Computed values

crystal; space group; system; theory; remark; result
surface reaction HCOOH(ads) → HCO(ads) + OH(ads) on CO-covered Rh(111) (6.0 CO per nm²); -; 1.01 nm² surface supercell; harmonic transition-state theory on rev-vdW-DF2; "this method missed its lab check on clean surfaces' barriers; the barrier may be too high, as the path starts above the reactants' lowest state"; "decadic logarithm of the forward rate coefficient in s⁻¹ at 200 °C 4.2; decadic logarithm of the forward rate coefficient in s⁻¹ at 300 °C 5.5; decadic logarithm of the forward rate coefficient in s⁻¹ at 400 °C 6.4; log₁₀(k_−1/s⁻¹), reverse step, per site with θ = 1 for each reacting adsorbate, T = 300 °C 7.3"
a-In–Ga–Zn–O with cation ratio In:Ga:Zn = 5:1:3; -; O atom (bonded to 2 In and 2 Zn at 1.93 to 2.51 Å), quenched, defect-free, sample ID 2; LAK on r2SCAN geometries; "such values missed their lab check; a learned potential made the glass"; ¹⁷O C_Q 2.49 MHz
OsSiZr; Pnma, #62; DFT-r2SCAN optimised structure, b0 < a0 < c0; PBEsol + Boltzmann transport with a constant mean free path; "the same calculation in r2SCAN missed its lab check; it has a gap, or nearly one, in some functional, so may be no metal; a component's sign depends on the scattering that is assumed"; "initial slope dρ_H/dB of the ordinary Hall resistivity for B ∥ a at 295 K (negative if electron-like) 39.7 ×10⁻¹⁰ m³/C; ordinary RH at 295 K (H ∥ b, low-field limit, negative if electron-like) 21.9 ×10⁻¹⁰ m³/C; ordinary Hall coefficient R0 in the low-field limit (T = 295 K, H ∥ c, negative for electrons) -4.30 ×10⁻¹⁰ m³/C; direction-averaged ordinary low-field Hall coefficient RH at 295 K (negative for electrons) 19.1 ×10⁻¹⁰ m³/C"
a-In–Ga–Zn–O with cation ratio In:Ga:Zn = 3:1:2; -; O atom (bonded to 2 In and 1 Zn at 2.00 to 2.18 Å), quenched, defect-free, sample ID 5; r2SCAN with semicore states; "such values missed their lab check; a learned potential made the glass"; ¹⁷O C_Q 4.48 MHz
hydroxylated monoclinic-phase HfO₂ (-111), OH site density 2.3 per nm² terminal plus 2.3 per nm² bridging; -; reaction O-H* + WF6 → O-WF5* + HF (first ligand exchange), surface cell area 1.31 nm²; rev-vdW-DF2//r2SCAN+rVV10; not checked against measurements; reaction energy for the lowest-energy site found, between separated reactants and separated products -1.80 eV
ZrCp(NMe2)3 adsorbed on bare amorphous InGaZnO4; -; coverage 0.86 per nm², intact; ωB97M-V//r2SCAN+rVV10; "not checked against measurements; one small patch, and a learned potential made the glass; at best metastable, as a reacted form is lower in r2SCAN+rVV10"; electronic adsorption energy ΔE_ads, exothermic negative -3.81 eV
hydroxylated (0001) surface of α-quartz SiO₂ with 9.7 geminal silanol groups nm⁻²; -; etch step (*O)2Si(OH)2 + FNO(g) → (*O)2SiF(OH) + OH(NO)(g) (FNO replacing OH), surface unit cell of 1.44 nm²; r2SCAN+rVV10; -; "ΔE_ZPE for the barrier measured from the adsorbed state 0.04 eV; ΔZPE of the transition state relative to the separated reactants 0.06 eV; change in zero-point energy on adsorption, before reaction 0.02 eV; ZPE correction to the reaction energy (separated reactants → separated products) 0.02 eV"
Si-I; -; (C_Si–Fᵢ) defect complex, charge +1, C1 but nearly Cs symmetry, local vibrational mode: the 4th highest of 4; r2SCAN meta-GGA; -; "harmonic vibrational frequency 572 cm⁻¹; harmonic LVM frequency (defect carbon as ¹³C instead of ¹²C) 556 cm⁻¹"
C interstitial near SiO₂ on polar-face 4H-SiC; -; 0.9 Å into the amorphous SiO2 from interface 1, the Si face, (0001), of 4H-SiC against SiO2, bonded to 1 C + 1 O + 1 Si at charge +2, bonded to 1 C + 2 Si at charge -2; HSE06 hybrid DFT; "one site in one model; the defect moves or rebonds away from this site"; "net spin magnetic moment in charge state +2 0.00 μ_B; d_min of the C atom (bond to C, q = +2) 1.349 Å; IAO charge of the C atom, charge state +2 -0.05 e"
dissociative electron capture by gaseous SiOCl to give SiCl⁻ and atomic oxygen; -; -; CCSD(T)//ωB97X-D3(BJ); not checked against measurements; thermochemical threshold at 0 K 4.34 eV
layered hexagonal AlN doped with 8.33 cat% La, held flat; -; pinned to the wurtzite polymorph's (0001) surface mesh, biaxial in-plane strain of +3%, cation disorder from a single Al₄₄La₄N₄₈ SQS; HSE06 on r2SCAN+rVV10 geometries; this method missed its lab check; theoretical band-gap energy (counting any defect levels) 3.54 eV
gas-phase dissociative electron attachment e⁻ + AuMe(NH3) → Au(NH3) + CH3⁻; -; -; ωB97M-V//ωB97X-D3(BJ); not checked against measurements; thermochemical threshold at 0 K 3.26 eV
amorphous AlN; -; reaction Al-N + NH3 → Al-NH2 + H-N of one molecule with one Al-N bond, mean over 2 typical bonds; r2SCAN on r2SCAN+rVV10 geometries; "barely checked against measurements; a learned potential made the glass; probably about 0.2 eV too low, to judge by coupled cluster on molecules; the search is unsure in glasses with a metal; many such bonds gave no path; the molecule may have easier ways to react; at some sites the attacked bond doesn't fully break; at some sites it includes a lasting rearrangement of the glass"; saddle-point energy (isolated molecule + pristine glass taken as zero) 3.86 eV
gas-phase dissociation AlMe2(iBu)⁻ → AlMe2 + iBu⁻; -; -; ωB97M-V//ωB97X-D3(BJ); "not checked against measurements; the ion is at best metastable"; dissociation energy at 0 K 3.26 eV
reaction Al(iPr-amd)(C2H5)2* → Al(iPr-amd)(C2H5)* + C2H5* on Al-terminated θ-CuAl2(001); -; iPr-amd: N,N'-diisopropylacetamidinate; RPBE//rev-vdW-DF2; -; ETS relative to the gas-phase reactant 2.17 eV
aqueous Ge-H bond oxidation with AcOOH as the oxidant in the GeH₂(SiH₃)-H cluster used to model SiGe; -; oxidation in a single elementary step, 1 molar etchant, 3 more waters included explicitly; B3LYP-D4/C-PCM; "this method missed its lab check; B3LYP-D4 and ωB97M-V disagree, so the saddle may be misplaced; ωB97M-V's barriers for Ge and SiGe are far above those from measured etch rates"; Gibbs free energy increase at 25 °C between the two points that define the ωB97M-V barrier 92.8 kJ mol⁻¹
3-cation-layer α-Al₂O₃(01-12) slab (corundum, R-3c) in vacuum; -; clean slab, indexed to a 4.8 × 4.8 × 13.0 Å bulk cell; r2SCAN+rVV10; not checked against measurements; "distance between cation planes 1 and 2, counting from the side with the higher vacuum potential 1.941 Å; distance between cation planes 2 and 3, counting from the side with the higher vacuum potential 1.283 Å"
Ti-alloyed polar Pca2₁ HfO₂ with Ti on 18.8% of cation sites; -; stress-free, single Hf₂₆Ti₆O₆₄ special quasirandom structure, collective polarization reversal through the nonpolar tetragonal intermediate; r2SCAN meta-GGA; "the same calculation in r2SCAN+rVV10 missed its lab check; the tetragonal structure is distorted; real films switch at far lower fields"; "intrinsic Ec from the steepest slope of the path (forward) 17.1 MV/cm; intrinsic coercive field from the maximum slope of the switching path, backward 15.0 MV/cm"
wz-CoO(0001) with 5.7 bridging OH nm⁻², as a model of the native oxide on cobalt; -; "MoO2Cl2 adsorbed on a full inhibitor layer of acetic acid (bound by AcOH + OH* → C2H3O2* + H2O; 5.7 per nm²), less one molecule per cell,, 1.40 nm² surface unit cell"; transition-state theory on HSE06-D3(BJ)//r2SCAN+rVV10; "not checked against measurements; with estimated vibrations"; "Arrhenius E_des for intact molecular desorption at 400 °C 1.78 eV; log10[k_des,mol (s⁻¹)] at 250 °C 0.1; log10[k_des,mol (s⁻¹)] at 400 °C 4.0; log10[k_des,mol (s⁻¹)] at 550 °C 6.4"
one Zn atom on defect-free freestanding single-layer 1T-SnS₂; -; at the highest point of the minimum-energy path through the sheet; r2SCAN+rVV10; -; "distance from the sheet's mid-plane 0.02 Å; Bader charge of Zn 0.79 e; Hirshfeld moment on Zn 0.00 μ_B; spin moment of the whole cell (N↑ − N↓) 0 μ_B; closest Zn–S distance 2.20 Å; closest Zn–Sn distance 2.61 Å"
monoclinic Ga₂O₃; -; (C_O–Va_O) defect complex, charge +1, spin 1/2, on the O site with 3 Ga at a mean 1.91 Å and the O site with 4 Ga at a mean 2.01 Å, about Cs symmetry, nucleus: O with 3 Ga at 1.82 to 1.96 Å, 2.82 Å from the atom with the most spin, mean of 2 alike; r2SCAN on HSE06 geometries; this charge is never the stable one; "oxygen-17 quadrupole coupling constant (QCC) 6.42 MHz; Voronoi spin population of the atom 0.026 electrons"
a-In–Ga–Zn–O with cation ratio In:Ga:Zn = 1:1:2; -; "Zn atom (bonded to 5 O; 3.70 Å from the defect) at an O vacancy holding one H (charge -1; as H on metal; the missing O was bonded to 1 In and 2 Zn; nearest metals Zn at 1.6 Å, Zn at 1.9 Å, In at 2.0 Å, Zn at 3.0 Å and Zn at 3.1 Å)"; HSE06 on r2SCAN geometries; "such values missed their lab check; a learned potential made the glass; it may ionize in a larger cell; metals trap two of the electrons, and in HSE06 such forms are almost never as stable as charge +1"; ⁶⁷Zn quadrupole coupling constant (C_Q) -34.3 MHz
a-Si₃N₄ surface bearing 4.3 NH₂ groups and 4.3 NH groups per nm²; -; reaction HCOOH → O2CH* + H* (by O-H scission, opening one of the surface's Si-N bonds), 1.16 nm² surface unit cell; r2SCAN+rVV10; "this method missed its lab check on barriers; its edge-sharing tetrahedra may be unusually reactive; one patch of a glass that a learned potential made; the saddle may be that of another motion; the slab has a lower form"; "barrier height measured from the adsorbed state 0.41 eV; energy of the transition state with respect to the separated reactants -0.61 eV; maximum activation energy from any minimum along the reaction path 0.49 eV"
an O vacancy near the interface of SiO2 on Si(001) (model 2); -; 5.0 Å into the amorphous SiO2 from interface 1, total charge 0, reaction: Si-Si + H2O → Si-OH + H-Si; r2SCAN meta-GGA; "one path at one site in one model; may include a change elsewhere in the stack; not checked against measurements"; "ΔEIS vs. neutral site + H₂O(g) -0.38 eV; transition-state energy, ETS, with the bare neutral site and H₂O in the gas phase as the energy zero 0.95 eV; ΔEFS vs. neutral site + H₂O(g) -2.06 eV"
rs-AlN with 16.7 cation% Zn and 16.7 cation% Zr; -; σ = 0, single SQS configuration, Al₃₂Zn₈Zr₈N₄₈; HSE06 on r2SCAN+rVV10 geometries; the same calculation in r2SCAN+rVV10 missed its lab check; relative energy with respect to the wurtzite phase 266.3 meV per formula unit
bare (110) face of copper; -; HfCl4 adsorbed, 1.08 nm² surface unit cell; transition-state theory on optB88-vdW//r2SCAN+rVV10; not checked against measurements; "Arrhenius E_des for intact molecular desorption at 250 °C 1.64 eV; log10[k_des,mol (s⁻¹)] at 150 °C -2.2; log10[k_des,mol (s⁻¹)] at 250 °C 1.6; log10[k_des,mol (s⁻¹)] at 350 °C 4.1; log10[k_des,mol (s⁻¹)] at 450 °C 5.9"
gaseous SiCl3(OPh); -; name: trichloro(phenoxy)silane; ωB97M-V without VV10//ωB97X-D3(BJ); -; electric dipole moment 1.66 D
aqueous complexation reaction [SnCl(H₂O)₅]³⁺ + Cl⁻ = [SnCl₂(H₂O)₄]²⁺ + H₂O; -; -; ωB97M-V/C-PCM//B3LYP-D4 with no outer waters; the same calculation in ωB97M-V/SMD missed its lab check; log10 of the stability constant at 25 °C 22.2
the gas-phase dissociative electron attachment e⁻ + Si(nPr)F2 → Si(nPr)F + F⁻; -; -; r2SCAN-D4//ωB97X-D3(BJ); not checked against measurements; thermochemical threshold at 0 K 2.19 eV
amorphous MoO₃ surface bearing 4.1 OH groups per square nanometer, a model of the native oxide on Mo metal; -; reaction O-H* + MoOF4 → O-MoF4(OH)*, 1.46 nm² surface unit cell; r2SCAN+rVV10; "not checked against measurements; one patch of a glass that a learned potential made"; ΔE, separated reactants → adsorbed products -0.25 eV
rupture of the silicon–carbon bond of the low-k organosilicate model compound Si(OH)F₂-CH₃ by the OH⁻ anion in an aqueous medium; -; 3 additional explicit H₂O, etchant at 1 mol L⁻¹, associative reaction path; ωB97M-V/SMD//B3LYP-D4; this method missed its lab check; "gas-phase electronic energy term in the Gibbs free energy barrier ΔG‡ at 25 °C 169.9 kJ mol⁻¹; contribution of implicit solvation to the free energy of activation at 25 °C -7.9 kJ mol⁻¹; contribution of the zero-point energy change to the free energy of activation at 25 °C -14.5 kJ mol⁻¹; thermal enthalpy correction to ΔG‡ (excluding ZPE) at 25 °C -2.9 kJ mol⁻¹; entropy correction (-TΔS) to the Gibbs activation energy at 25 °C 6.7 kJ mol⁻¹"
MoCl₄* → MoCl₃* + Cl* on Mo(110) precovered with 5.3 Cl/nm²; -; 1.12 nm² surface supercell; harmonic transition-state theory on RPBE//rev-vdW-DF2; "the layer rearranges into a higher form than its reference, and a lower one may exist; it may split as it lands; may be too fast, as any rise to the separated fragments isn't counted; further bonds break past the saddle"; "decadic logarithm of the forward rate coefficient in s⁻¹ at 200 °C 6.0; decadic logarithm of the forward rate coefficient in s⁻¹ at 300 °C 7.2; decadic logarithm of the forward rate coefficient in s⁻¹ at 400 °C 8.0"